{"compound": "Tl₂PuCl₆", "space_group": "C2/m, No. 12", "method": "r2SCAN+rVV10", "hole effective mass m_h* at 16° from the (001) normal [m₀]": 5.4, "hole effective mass along [010] [m₀]": 16, "hole effective mass at 16 degrees from the crystallographic a direction [m₀]": 34}
{"compound": "Ca₂Ag₃Zn", "space_group": "Cm, No. 8", "method": "r2SCAN", "width of the photon-energy range with hyperbolic dispersion [eV]": 0.00, "interband ε_2 averaged over 800–2500 nm": 31}
{"compound": "Ti₆RhC₄", "space_group": "Cmcm, No. 63", "method": "r2SCAN", "(ρλ)_max (worst transport axis) [×10⁻¹⁶ Ω m²]": 41.5}
{"compound": "Nb₂V₃W", "space_group": "R3̄m, No. 166", "method": "r2SCAN", "incompressibility [GPa]": 215}
{"compound": "TaNbCS₂", "space_group": "P3m1, No. 156", "method": "r2SCAN+rVV10", "⟨V_Bader⟩(Ta) [Å^3]": 11.3, "⟨V_Bader⟩(Nb) [Å^3]": 11.4, "⟨V_Bader⟩(C) [Å^3]": 11.9, "⟨V_Bader⟩(S) [Å^3]": 22.8}
{"compound": "CsAgGa2Br8", "space_group": "P-3", "method": "r2SCAN+rVV10 shifted to the HSE06 gap", "absorption threshold for vertical transitions at α = 1 μm⁻¹ [eV]": 4.34, "calculated energy difference ΔE (absorption onset minus band gap) [eV]": 0.57, "absorption threshold for vertical transitions at α = 10 μm⁻¹ [eV]": 4.67, "absorption coefficient at 589 nm from direct transitions [per μm]": 0.00, "theoretical maximum power conversion efficiency of a 0.5 μm thick solar cell from direct absorption [%]": 0.0}
{"compound": "Mg₃Ag₇In₂", "space_group": "I4/mmm, No. 139", "method": "r2SCAN", "NN Ag–Ag separation [Å]": 2.85, "shortest Mg–Ag bond length [Å]": 2.85, "shortest Ag–In bond length [Å]": 2.89}
{"compound": "CsCl4", "space_group": "P21/c", "method": "r2SCAN+rVV10", "ΔE(VB1–VB2) [eV]": 0.00}
{"compound": "Cs2KZn2F7", "space_group": "I4/mmm", "method": "HSE06", "calculated minimum direct band gap [eV]": 7.75, "calculated E_g^SOC [eV]": 6.65}
{"compound": "TiW2Te2Se4", "space_group": "P3m1", "method": "HSE06", "calculated VBM–CBM gap [eV]": 0.0}
{"compound": "HgNp(PO₄)₂", "space_group": "C2/m, No. 12", "method": "r2SCAN+U", "⟨V_Bader⟩(Hg) [Å^3]": 22.8, "⟨V_Bader⟩(Np) [Å^3]": 16.7, "⟨V_Bader⟩(P) [Å^3]": 2.9, "⟨V_Bader⟩(O) [Å^3]": 16.6}
{"compound": "ZnVMoO₄", "space_group": "C2/c, No. 15", "method": "r2SCAN+U shifted to the HSE06 gap", "refractive index (589 nm, 56° from c)": 2.21, "refractive index along the b axis at 589 nm": 2.33, "RI at 589 nm (vibration direction 12° from a)": 2.35}
{"compound": "ZrRhIn₂", "space_group": "I4/mmm, No. 139", "method": "r2SCAN", "unscreened Drude plasma frequency ħω_p [eV]": 3.45, "lowest bulk plasmon energy [eV]": 13.04, "LSPR quality factor −ε′/ε″ (λ = 633 nm)": 0.07, "solar-weighted absorptance of an optically thick sample [%]": 40, "visible light transmission (VLT) through a 10 nm film [%]": 18, "width of the photon-energy range with hyperbolic dispersion [eV]": 0.00}
{"compound": "Y2TiIr4P3", "space_group": "P-4m2", "method": "r2SCAN", "unscreened Drude plasma frequency ħω_p [eV]": 2.14, "smallest eigenvalue of the unscreened plasma frequency tensor [eV]": 2.01, "lowest bulk plasmon energy [eV]": 19.64, "solar-weighted absorptance of an optically thick sample [%]": 56, "visible light transmission (VLT) through a 10 nm film [%]": 30, "width of the photon-energy range with hyperbolic dispersion [eV]": 0.00}
{"compound": "Ba₆ZnCo₅Si₆O₂₄", "space_group": "P1, No. 1", "method": "r2SCAN+U", "mean Bader charge on barium atoms [e]": 1.65, "mean Bader charge on zinc atoms [e]": 1.33, "mean Bader charge on cobalt atoms [e]": 1.35, "mean Bader charge on silicon atoms [e]": 3.30, "mean Bader charge on oxygen atoms [e]": -1.57}
{"compound": "Ca₂Pd₇Al₁₂", "space_group": "P6̄, No. 174", "method": "r2SCAN", "electronic density of states at the Fermi level N(E_F) [per eV per atom]": 0.34}
{"compound": "SrNb4O6", "space_group": "P4/mmm", "method": "r2SCAN", "interband ε_2 averaged over 800–2500 nm": 7.7}
{"compound": "Ca2NbWO6", "space_group": "P21/c", "method": "r2SCAN+U", "energy offset ΔE to the next same-spin valence band [eV]": 0.04}
{"compound": "YIrBi", "space_group": "P-62m", "method": "r2SCAN", "interband ε_2 averaged over 800–2500 nm": 23}
{"compound": "CoFeBr₆", "space_group": "C2/m, No. 12", "method": "r2SCAN+U+rVV10 shifted to the HSE06 gap", "refractive index (589 nm, 12° from c)": 2.28, "refractive index along the b axis at 589 nm": 2.64, "RI at 589 nm (vibration direction 12° from a)": 2.78}
{"compound": "Ir2Pt", "space_group": "P-3m1", "method": "r2SCAN", "Ir 5d projected DOS at the Fermi level (states/eV per Ir atom)": 1.06, "Pt 5d projected DOS at the Fermi level (states/eV per Pt atom)": 1.02}
{"compound": "La₂Ru₅B₄", "space_group": "Fmmm, No. 69", "method": "r2SCAN", "number of electrons in occupied 5d states per La atom": 2.0, "centroid of the occupied La 5d PDOS (E_F = 0) [eV]": -2.66, "number of electrons in occupied 4f states per La atom": 0.2, "centroid of the occupied La 4f PDOS (E_F = 0) [eV]": -1.74, "number of electrons in occupied 4d states per Ru atom": 7.2, "centroid of the occupied Ru 4d PDOS (E_F = 0) [eV]": -2.46}
{"compound": "BaFe₄InO₇", "space_group": "P2₁, No. 4", "method": "r2SCAN+U", "⟨V_Bader⟩(Ba) [Å^3]": 23.9, "⟨V_Bader⟩(Fe) [Å^3]": 10.7, "⟨V_Bader⟩(In) [Å^3]": 11.8, "⟨V_Bader⟩(O) [Å^3]": 13.7}
{"compound": "K₂RaBr₆", "space_group": "P1̄, No. 2", "method": "r2SCAN+rVV10", "cell volume per atom [Å³/atom]": 35}